Calculated properties

crystal & symmetry & case & theory & remark & result \\
\hline
(100)-oriented N1 Nb1 O3 Zr1 surface & P2₁ & d_slab = 5.0 Å & r2SCAN meta-GGA & - & theoretical band gap 2.7 eV \\
Au1 La1 O1 & P4/nmm & - & DFT (PBEsol) & - & formation energy -2.2 eV/atom \\
(100)-oriented Ir1 La4 Ru1 surface & Cmmm & d_slab = 18.8 Å & HISS+SOC & doubtful: it includes the strain energy of another functional's geometry & surface energy 0.7 J/m2 \\
Pb3 Se2 Sn1 Te2 & R3m & I_Te center (next to 6 Pb), 1 in every 8 substituted & PET-MAD-S 1.6 (machine-learned potential) & - & substitution energy -0.1 eV \\
Ca3 In1 Na3 P4 & P6₃mc & neutral V_P center (4-fold site), supercell size: 44 atoms, reference: pure elements & r²SCAN+D4 & - & formation energy 3.5 eV \\
GaSe & P-6m2 & Na substituting for Ga (site 1 of 2), 1 in 16 & r²SCAN+D3(BJ) & - & lattice constant a 3.801 Å; lattice constant c 15.57 Å; mean distance from the doped site to its 4 nearest neighbours 2.931 Å; change in volume per atom -0.721 % \\
C3 Hf8 N3 S2 & P-3m1 & - & r2SCAN meta-GGA & - & density of states within about 0.4 eV of the Fermi level 0.275 states/eV per atom \\
C6 Cr3 Nb2 V1 W2 & Pm & - & HSE06 hybrid DFT & - & theoretical band gap 0.0 eV \\
(110)-oriented Se5 Sr1 Y4 surface & C2/m & d_slab = 7.7 Å & r2SCAN meta-GGA & - & mean distance to the nearest neighbour 2.780 Å; distance between the film's outermost nuclei 7.066 Å; shortest distance between two atoms 2.708 Å \\
Cu1 Sc1 Se1 Sr1 Te2 & Cmcm & neutral Cu_Se center, simulation box of 36 atoms & HSE06 hybrid DFT & - & theoretical widest gap near the Fermi level 1.142 eV; theoretical gap between filled and empty levels 0.000 eV \\
(010)-oriented Co2 Ni1 Pt6 surface & Fmmm & d_slab = 22.5 Å & DFT (PBEsol) & - & density of states within about 0.2 eV of the Fermi level 0.995 states/eV per atom; spin polarisation near the Fermi level -44.95 %; largest spin moment on one atom 2.058 μB \\
Ga1 Ru2 Y5 & Fmmm & Al_Ga center, 1 in every 4 substituted & r2SCAN meta-GGA & - & substitution energy 0.6 eV \\
Fe1 Nb1 Se2 & P2₁/c & - & MACE-MPA-0 (machine-learned potential) & doubtful: it includes the strain energy of another functional's geometry & formation energy -0.5 eV/atom \\
KBOC & R3m & neutral V_K center, simulation box of 60 atoms & r2SCAN meta-GGA & doubtful & net spin moment of the cell 0.037 μB; largest spin moment on one atom 0.171 μB \\
(11-20)-oriented Al3 In1 P2 Sb2 surface & R3m & d_slab = 4.2 Å & vdW-DF2 & doubtful: it includes the strain energy of another functional's geometry & surface energy 0.4 J/m2 \\
Fe1 Ni6 & R-3 & - & MACE-MPA-0 (machine-learned potential) & - & volume 11 Å³/atom \\
(11-20)-oriented Bi1 La1 Te1 Y1 surface & R3m & d_slab = 4.5 Å & DFT-LDA & doubtful: it includes the strain energy of another functional's geometry & surface energy 0.9 J/m2 \\
aluminium niobate & I4₁md & Ge_Al center, 1 in every 6 substituted & r²SCAN+rVV10 & - & net spin moment of the cell 0.994 μB; largest spin moment on one atom 0.362 μB \\
C15 TiCo₂ & Fd-3m & Ga_Co center, doped with 25% gallium & HSE03 & doubtful: the average over energy may be far from the value at the Fermi level itself, and can even change the other way & density of states within about 0.4 eV of the Fermi level 0.631 states/eV per atom \\
(110)-oriented Au1 Ca1 Ga1 In1 surface & C2/m & d_slab = 8.2 Å & r2SCAN meta-GGA & - & mean distance to the nearest neighbour 2.738 Å; distance between the film's outermost nuclei 7.355 Å; shortest distance between two atoms 2.598 Å \\
Al4 C6 Hf1 Zr2 & R3m & neutral V_C center (site 1 of 6), simulation box of 52 atoms & r²SCAN+SOC & - & density of states within about 0.4 eV of the Fermi level 0.079 states/eV per atom \\
(110)-oriented Al1 Ir1 Mn2 surface & F-43m & d_slab = 4.1 Å & PBEsol+SOC & - & density of states within about 0.2 eV of the Fermi level 0.653 states/eV per atom; largest spin moment on one atom 3.854 μB; largest orbital moment on one atom, in size 0.031 μB \\
Fe4 Si2 Y1 & P4₂/mnm & - & r2SCAN meta-GGA & doubtful: it relaxed to a cell whose proportions differ from the given one's by over 8% & theoretical band gap 0.0 eV \\
Se10 Sn2 Ti2 Zr1 & C2/m & 2D sheet, 2L & r²SCAN+D3(BJ) & - & cleavage energy 0.3 J/m2 \\